Calculated properties

According to r2SCAN, InAlO<sub>3</sub> (space group P6<sub>3</sub>/mmc) (temperature: 300, carriers: electrons, doping: 19) has a ratio of the maximum n-type power factor along the best axis to the worst-axis power factor at the same carrier concentration (AMSET, 300 K) of 1.0, a maximum figure of merit zT under electron doping at 300 K using an assumed lattice thermal conductivity of 0.11, an electron deformation potential of 6.5 eV, an electronic contribution to the dielectric constant as entered in AMSET of 3.6, a relative permittivity ε<sub>r</sub> (static, AMSET input) of 9.9 and an effective polar-mode energy E<sub>po</sub> of 78 meV.
According to r2SCAN, GaGeSe (space group R-3m) (temperature: 300, carriers: electrons, doping: 19) has a ratio of the maximum n-type power factor along the best axis to the worst-axis power factor at the same carrier concentration (AMSET, 300 K) of 1.0, a maximum figure of merit zT under electron doping at 300 K using an assumed lattice thermal conductivity of 0.22, an electron deformation potential of 5.1 eV, an electronic contribution to the dielectric constant as entered in AMSET of 8.4, a relative permittivity ε<sub>r</sub> (static, AMSET input) of 10.4 and an effective polar-mode energy E<sub>po</sub> of 28 meV.
At the r2SCAN level, Ba<sub>2</sub>TaAs<sub>3</sub> (space group Pnma) (temperature: 300, carriers: electrons, doping: 19) shows a ratio of the maximum n-type power factor along the best axis to the worst-axis power factor at the same carrier concentration (AMSET, 300 K) of 31.1, a maximum figure of merit zT under electron doping at 300 K using an assumed lattice thermal conductivity of 0.44, an electron deformation potential of 3.1 eV and an electronic contribution to the dielectric constant as entered in AMSET of 9.4.